[SevenNet-l3i5+D3(BJ) (machine-learned potential)] YInGa₂Al₂N₆ (space group #5): shear modulus (Hill average) = 57.54 GPa, Young's modulus (Hill average) = 154.2 GPa, highest zone-centre vibration of the computed cell = 684.5 cm⁻¹, energy of mixing from InGaAlN3 and YGaAlN3 in the Imm2 structure = -14.32 meV/atom, Poisson's ratio (Hill average) = 0.340, longitudinal speed of sound in a polycrystal = 6.755 km/s
[PET-OMat-S (machine-learned potential)] NiAg₂Al₅ (space group #160): shear modulus (Hill average) = 34.04 GPa, Young's modulus (Hill average) = 90.84 GPa, elastic constant C11 = 126.3 GPa, elastic constant C12 = 69.00 GPa, elastic constant C13 = 70.15 GPa, elastic constant C33 = 155.6 GPa
[PET-OMat-S (machine-learned potential)] Hf2Ni2AlSb (space group I-42d): shear modulus (Hill average) = 79.36 GPa, Young's modulus (Hill average) = 196.9 GPa, elastic constant C11 = 250.6 GPa, elastic constant C12 = 67.19 GPa, elastic constant C13 = 64.64 GPa, elastic constant C33 = 245.3 GPa
[PET-OMAD-S (machine-learned potential)] Sr₄In₂Au₆SnGe₇ (space group #121): shear modulus (Hill average) = 24.39 GPa, Young's modulus (Hill average) = 65.65 GPa, highest zone-centre vibration of the computed cell = 216.2 cm⁻¹, energy of mixing from Sr2InAu3Sn4 and Sr2InAu3Ge4 in the P-4m2 structure = -0.709 meV/atom, Poisson's ratio (Hill average) = 0.346, longitudinal speed of sound in a polycrystal = 3.388 km/s
[MACE-MPA-0 (machine-learned potential)] HfTiNiSi₂ (space group #26): shear modulus (Hill average) = 86.74 GPa, Young's modulus (Hill average) = 220.4 GPa, highest zone-centre vibration of the computed cell = 378.6 cm⁻¹, energy of mixing from Ti2NiSi2 and Hf2NiSi2 in the P4/mbm structure = -0.035 meV/atom, Poisson's ratio (Hill average) = 0.271, longitudinal speed of sound in a polycrystal = 5.983 km/s
[vdW-DF3-opt2] Ti2NiPtGe2 (space group P-4m2): shear modulus (Hill average) = 71.03 GPa, Young's modulus (Hill average) = 185.0 GPa, Poisson's ratio (Hill average) = 0.302, longitudinal speed of sound in a polycrystal = 5.438 km/s, transverse speed of sound in a polycrystal = 2.895 km/s, elastic Debye temperature = 380.9 K
[DFT (PBEsol)] FrMnBr₃ (space group #194) (remark: not the ground state): shear modulus (Hill average) = 6.89 GPa, Young's modulus (Hill average) = 17.91 GPa, elastic constant C11 = 26.51 GPa, elastic constant C12 = 9.54 GPa, elastic constant C13 = 5.90 GPa, elastic constant C33 = 39.99 GPa
[PET-OMAD-S (machine-learned potential)] SrRhZn (space group P4/nmm): shear modulus (Hill average) = 25.43 GPa, Young's modulus (Hill average) = 61.87 GPa, elastic constant C11 = 93.27 GPa, elastic constant C12 = 25.85 GPa, elastic constant C13 = 21.51 GPa, elastic constant C33 = 37.18 GPa
[Stillinger-Weber (force field)] HgZn₂S₂Te (space group #156): shear modulus (Hill average) = 28.01 GPa, Young's modulus (Hill average) = 76.20 GPa, elastic constant C11 = 146.2 GPa, elastic constant C12 = 79.57 GPa, elastic constant C13 = 64.99 GPa, elastic constant C33 = 116.1 GPa
[SevenNet-0+D3(BJ) (machine-learned potential)] MgSnPAs (space group Cc): shear modulus (Hill average) = 17.66 GPa, Young's modulus (Hill average) = 48.03 GPa, Poisson's ratio (Hill average) = 0.360, longitudinal speed of sound in a polycrystal = 4.489 km/s, transverse speed of sound in a polycrystal = 2.101 km/s, elastic Debye temperature = 238.2 K
[PET-OMat-S (machine-learned potential)] HfVAu₄ (space group #123): shear modulus (Hill average) = 47.59 GPa, Young's modulus (Hill average) = 128.1 GPa, elastic constant C11 = 161.1 GPa, elastic constant C12 = 138.5 GPa, elastic constant C13 = 102.9 GPa, elastic constant C33 = 239.3 GPa
[PET-OMat-S (machine-learned potential)] Zr₅C₄N (space group #71): shear modulus (Hill average) = 159.2 GPa, Young's modulus (Hill average) = 384.0 GPa, highest zone-centre vibration of the computed cell = 596.0 cm⁻¹, Poisson's ratio (Hill average) = 0.206, longitudinal speed of sound in a polycrystal = 8.023 km/s, transverse speed of sound in a polycrystal = 4.884 km/s